formula  space group  case  theory  remark  result
Zr3N2  R-3c  -  DFT-r2SCAN  -  E_form -1.62 eV/atom
Al6Ni3Pt2Ir  P4mm  -  r²SCAN+rVV10  -  electronic DOS in a window of about ±0.4 eV centered on the Fermi energy 0.377 states/eV per atom
Zn6SSe2Te3  Pm  neutral V_Se (site 1 of 2), 24-atom supercell, referenced to the pure elements  SevenNet-l3i5+D3(BJ) (machine-learned potential)  -  defect formation enthalpy ΔH_f 3.50 eV
Al3Cu3Pt4  P3m1  (11-20) facet, 6.2 Å thick film  DFT-r2SCAN  -  mean nearest-neighbour (NN) spacing 2.486 angstrom; vertical distance between the film's topmost and bottommost nuclei 4.252 angstrom; shortest interatomic distance d_min 2.444 angstrom
BaMgF4  Cmcm  (010) surface, 14.4 Å film  HISS+SOC  -  EA 0.85 eV
Ga3Pt3Sc  R-3  -  DFT-PBEsol  without LO-TO splitting  maximum zone-center phonon frequency (no LO-TO splitting) 267 cm-1
RuCaO4  I4_1  -  rMS-RPBEl  -  largest local spin magnetic moment μ_spin 1.036 μ_B
Te2Se  P6_3mc  2D slab, 4 monolayers  r²SCAN+D4  doubtful  workfunction 5.85 eV